Calculated properties

Mg2ZrTiIr2Zn2 (P-4m2)
functional: rev-vdW-DF2
energy of formation: -0.5 eV per atom

Ta2CoIrSi2 (P-4m2)
functional: optB88-vdW
remark: doubtful: it includes the strain energy of another functional's geometry
energy of formation: -0.6 eV per atom

VTa2TiN4 (P3m1)
functional: TM
remark: doubtful: it includes the strain energy of another functional's geometry
energy of formation: -1.2 eV per atom

AgCu4In3 (P3m1)
functional: AM05
remark: doubtful: it includes the strain energy of another functional's geometry
energy of formation: 0.2 eV per atom

C18H10Cl2O2Te2 (P-1)
functional: r2SCAN+rVV10
energy of formation: -0.1 eV per atom

Cr4Fe (I4/m)
functional: PBEsol
energy of formation: 0.1 eV per atom

In3AlN2As2 (Cm)
functional: optB88-vdW
remark: doubtful: it includes the strain energy of another functional's geometry
energy of formation: -0.2 eV per atom

ordered Ta0.2Nb0.8 (I4/m)
functional: HSE06
remark: doubtful: it includes the strain energy of another functional's geometry
energy of formation: 0.0 eV per atom

Sr2Ca3Ir2 (C2/m)
functional: r2SCAN
energy of formation: -0.2 eV per atom

BiWN3 (R3c)
functional: LDA
remark: doubtful: it includes the strain energy of another functional's geometry
energy of formation: -0.2 eV per atom

AgCu2Ga5 (Cm)
functional: SOGGA
remark: doubtful: it includes the strain energy of another functional's geometry
energy of formation: 0.0 eV per atom

Cu4MgHgSn2Se4Te4 (Amm2)
functional: PBEsol
energy of formation: -0.3 eV per atom